First-principles data

CrOCl (chromium(III) oxychloride), sheet, +2.4% biaxial strain in its plane
functional: RPBE+U
electron affinity: 5.4 eV

CaPb3I8, sheet, +3% biaxial strain in its plane
functional: PBE
electron affinity: 3.9 eV

SnSb2S2Te2, sheet, +2% biaxial strain in its plane
functional: rSCAN
remark: doubtful
electron affinity: 5.0 eV

BiScSeTe2, sheet, +4.8% uniaxial strain along a shortest lattice vector
functional: AM05
electron affinity: 4.8 eV